Formula	Case	Theory	Remark	pre-modification mean ICOHP of the back bonds to O that survive, at surface Ga that becomes bonded to 1 added Br [eV]	⟨ICOHP⟩ of intact Ga–O backbonds, after modification, surface Ga with 1 added Br [eV]
Br-substituted, OH-terminated amorphous InGaZnO4 (rearranged, 1.7 OH nm⁻² replaced)	1.16 nm² surface cell	r²SCAN+rVV10	from a provisional projection; one patch of a glass that a learned potential made	-6.12	-6.09